DFT results

Crystal; Space group; Case; Theory; Remark; Result
ScHf₂TaC₄; R3̄m; -; r²SCAN; -; bulk modulus 239 GPa
Al₂₃VTe₁₄S₂₂; P1; -; r2SCAN+rVV10; -; "shear modulus 22 GPa; Young's modulus 53 GPa"
Ca₂BiVO₆; Cmc2₁; -; r²SCAN; -; volume 14.7 Å³/atom
ordered In₀.₅Ga₀.₅F₂; Cmcm; -; r²SCAN; -; "density 4.57 g/cm³; energy above competing phases 29 meV/atom; cohesive energy 3.99 eV/atom"
PaPd₆Sn (111) surface; Fm3̄m; -; r²SCAN; -; surface energy 1.22 J/m2
ScVOs₂; Fm3̄m; -; r²SCAN; -; "density 13.38 g/cm³; energy above competing phases 42 meV/atom; cohesive energy 6.65 eV/atom; states at Fermi level 0.16 per eV per atom"
Th2CuAl; Amm2; -; r²SCAN; -; "density 9.31 g/cm³; energy above competing phases 85 meV/atom; cohesive energy 5.03 eV/atom; states at Fermi level 0.84 per eV per atom"
Cs4Li3MgSbTe3; P4/nmm; -; HSE06+D3; -; theoretical band gap 1.43 eV
ordered ScHf₀.₇₅Zr₀.₂₅Fe₄ (100) surface; Cmm2; -; r²SCAN; -; surface energy 2.34 J/m2
PdGe₁₁O₂₄; P1̄; -; r2SCANh; -; theoretical band gap 3.01 eV
WSi₂O₇; P4bm; -; r²SCAN; -; bulk modulus 87 GPa
Be2GaGeSiN5; C2221; (150) surface; r²SCAN; -; surface energy 2.47 J/m2
Zn3Al4O9; P-1; -; HSE; -; volume 9.5 Å³/atom
MoNi₆Si; Fm3̄m; -; r²SCAN; -; net magnetic moment 0.22 μB/atom
LuSc₂₂MoSe₂₄S₂₄; P1; -; HSEsol; -; volume 20.9 Å³/atom
CoHf₂Te₂; C2/m; -; r2SCAN+rVV10; -; bulk modulus 35 GPa
CsSc₃O₅; Pnma; -; r2SCAN+rVV10; -; bulk modulus 107 GPa
Dy₂Ru₂Sn (112) surface; Immm; -; r²SCAN; on (112), next to Dy and Ru; "barrier to splitting adsorbed N2 in r2SCAN 0.90 eV; transition-state energy for splitting N2 in r2SCAN -0.03 eV; energy of N2's fragments side by side in r2SCAN -1.35 eV"
Th₂Ir₂Pt₄Ga (001) surface; C2/m; -; RPBE; -; "adsorption energy of H by RPBE -0.20 eV; adsorption energy of CH3 by RPBE 1.16 eV; adsorption energy of H less that of CH3 by RPBE -1.36 eV"
Hf₇B₁₀N₂; P3̄m1; -; r²SCAN; -; "density 11.81 g/cm³; energy above competing phases 12 meV/atom; cohesive energy 7.34 eV/atom; states at Fermi level 0.12 per eV per atom"
CaPrGe3; Cmcm; (101) surface; r²SCAN; -; surface energy 0.63 J/m2
Ac3MnSi5; P-62m; neutral Mn vacancy; r²SCAN; -; change of the net moment by a vacancy -3.13 μB
LaTaON₂ (010) surface; Pna2₁; -; r²SCAN; -; ionization energy 4.95 eV
RbZr2OTeSe; P4/mmm; -; r2SCAN+rVV10; -; "shear modulus 28 GPa; Young's modulus 70 GPa"